Within r2SCAN+rVV10, polar orthorhombic (Pca21) ZrO2 ((011) film at -2% biaxial strain, uniform polarization reversal through the tetragonal structure) is found to have a volume per cation site at the transition state of 33.35 Å3 and a calculated band-gap energy (at the transition state) of 4.60 eV.
Within DD-r2SCAN, Pd on Sn's site in rutile SnO2 (P42/mnm) (net spin 1 μB at charge +1 and 0 μB at charge 0) (remark: such values missed their lab check) is found to have a vertical emission energy for radiative electron capture at charge state +1 of 2.04 eV and a vertical photoionization energy for hole emission from charge state +1 of 1.95 eV.